First-principles data

We ran r2SCAN on substitutional Ni (on Si) at the (011) twin interface in Strukturbericht C54 TiSi<sub>2</sub> (3.53 solute atoms per nm², with a the shortest axis and c the longest) and found that its shortest Ni–Si interatomic distance is 2.26 angstrom, its shortest Ni–Ti interatomic distance is 2.55 angstrom, its Bader charge of the Ni solute is -0.62 e and its expansion normal to the boundary relative to the clean boundary is -0.03 angstrom.